Simulation summary

dissociation of adsorbed SiF3N(CH3)2 into SiF2N(CH3)2* and F* on Si-terminated t-WSi2(112) (tetragonal) by harmonic transition-state theory on RPBE//rev-vdW-DF2 (remark: the saddle has no imaginary mode on a rigid slab) => log10 of the reverse rate coefficient in s⁻¹ per surface site at 300 °C, for unit coverages of the reacting species -3.4, log₁₀ of the surface reaction probability per collision from the gas phase at 300 °C -15.0